When CsRb3Br8 (#8) is calculated with r2SCAN meta-GGA (remark: doubtful), the hole effective mass (harmonic mean over directions) is 0.824 m_e.
We ran HISS on InGaSe2 (#11) and found that its hole effective mass (harmonic mean over directions) is 0.639 m_e, its G_Hill is 7.16 GPa, its modulus of elasticity (Hill average) is 18.27 GPa, its maximum phonon frequency at Γ (simulation cell) is 325.1 cm⁻¹, its ν (Hill average) is 0.275 and its speed of sound (longitudinal, polycrystalline) is 2.265 km/s.
When InSiS3 (#12) is calculated with rVV10, the hole effective mass (harmonic mean over directions) is 1.156 m_e, the G_Hill is 16.23 GPa, the modulus of elasticity (Hill average) is 41.16 GPa and the ν (Hill average) is 0.268.
When CsSrTlCl6 (#149) is calculated with r2SCAN+SOC (remark: doubtful), the hole effective mass (harmonic mean over directions) is 5.703 m_e.
We ran DFT-LDA on TiSi4C5 (Imm2) (remark: doubtful) and found that its hole effective mass (harmonic mean over directions) is 0.936 m_e.
We ran HLE16 on Mg2Zn5STe6 (#160) and found that its hole effective mass (harmonic mean over directions) is 0.551 m_e.
When H4SnNI3 (#146) is calculated with r2SCAN+rVV10, the hole effective mass (harmonic mean over directions) is 0.273 m_e.
We ran r2SCAN meta-GGA on BeZn4Te5 (#119) and found that its hole effective mass (harmonic mean over directions) is 0.268 m_e.